First-principles data

Compound; Case; Theory; Remark; Lasting energy change (of the relaxed slab and whatever left it, at rest, over the untouched slab and the free projectile) [eV]
Si(100)-(2×1) surface with all dimers doubly occupied by Cl (one per dimer atom); one impact of a neutral 50 eV Ar atom, incident at 55° from the normal, on a line that passes 1.76 Å from Cl 1.9 Å above the top and 0.50 Å from Cl 1.9 Å above the top, slab at 0 K; r2SCAN meta-GGA; "not checked against measurements; one trajectory, not a mean"; 4.97
fluorinated monoclinic HfO₂(-111) surface with 18.3 F atoms per nm²; one impact of a neutral 25 eV Ar atom, incident along the normal, on a line that passes 1.14 Å from F 1.0 Å above the top and 1.30 Å from Hf 0.5 Å below the top, slab at 0 K; r2SCAN meta-GGA; "not checked against measurements; one trajectory, not a mean; too near zero to tell its sign"; -0.01